r2SCAN run on intermetallic TiRu6Rh (Fm-3m) finished: electron-phonon coupling constant λ = 0.709, electrons' mean free path at 300 K = 4.470 nm
r2SCAN run on La4CSeS2 (P2/m) finished: electron-phonon coupling constant λ = 0.485, electrons' mean free path at 300 K = 4.885 nm
r2SCAN run on AgTe2S (Cm) (remark: doubtful) finished: electron-phonon coupling constant λ = 1.732
r2SCAN run on L12 SnNi3 (Pm-3m) (remark: doubtful) finished: electron-phonon coupling constant λ = 0.101, electrons' mean free path at 300 K = 16.17 nm
r2SCAN run on PtGe2 (Pnnm), on the lattice of PtSi2 finished: electron-phonon coupling constant λ = 0.434, electrons' mean free path at 300 K = 8.235 nm
r2SCAN run on intermetallic Sr2Cu2Ag (Immm) finished: electron-phonon coupling constant λ = 0.417, electrons' mean free path at 300 K = 7.183 nm
r2SCAN run on intermetallic Mo4Rh3Pt (Cmm2) finished: electron-phonon coupling constant λ = 0.433, electrons' mean free path at 300 K = 7.607 nm
r2SCAN run on intermetallic Ta3Mo (Cmmm) finished: electron-phonon coupling constant λ = 0.646, electrons' mean free path at 300 K = 5.133 nm
r2SCAN run on intermetallic Nb6MoSn (Pm-3) finished: electron-phonon coupling constant λ = 0.461, electrons' mean free path at 300 K = 3.334 nm
r2SCAN run on tantalum tungsten molybdenum nitride TaWMo2N4 (Pmm2) finished: electron-phonon coupling constant λ = 1.095, electrons' mean free path at 300 K = 2.716 nm
r2SCAN run on intermetallic Ru3AuAl4 (Pmmm) finished: electron-phonon coupling constant λ = 0.105, electrons' mean free path at 300 K = 41.49 nm
r2SCAN run on AgPtCu4 (F-43m) finished: electron-phonon coupling constant λ = 0.333, electrons' mean free path at 300 K = 11.83 nm